Q: What does r²SCAN+D3(BJ) give for C12H10P2Te2 (P1)?
A: The energy of formation is 0.15 eV/atom.